monoclinic HfO2 (P21/c), Nb on Hf's site next to Si on Hf's site, charge +1, C1 symmetry, local vibrational mode: the 2nd highest of 2, mainly a stretch of O-Si | PBEsol at r²SCAN's lattice (remark: its lab check passed, but had no case like this; may lie within the host's longitudinal optical band) | harmonic wavenumber 831 cm-1
(2×1)-reconstructed Si(100) surface with each dimer capped by one NH₂ and one H and all NH₂ on the same side of the row, band of the Si-N stretch of NH2 bonded to Si (mixed with the motion of the slab's own bonds; 4 modes per cell), simulation cell of 1.2 nm² | PBEsol | harmonic wavenumber (intensity-weighted mean) 801 cm-1
α-quartz SiO₂ (P3₂21), defect pair of a Cu interstitial defect and a C substitutional on Si, charge +2, C1 symmetry, local vibrational mode: the 2nd highest of 2 | RPBE at r²SCAN's lattice (remark: its lab check passed, but had no case like this) | harmonic wavenumber 1403 cm-1
beta-Si₃N₄ (P6₃/m), defect pair of an O substitutional on N and a C substitutional on Si, charge -1, C1 symmetry, local vibrational mode: the 2nd highest of 2, mainly a stretch of Si-C, in a phonon gap | r2SCAN (remark: its lab check passed, but had no case like this; may lie within the host's longitudinal optical band) | harmonic wavenumber 758 cm-1 | harmonic wavenumber (¹³C in place of ¹²C at the defect's C) 753 cm-1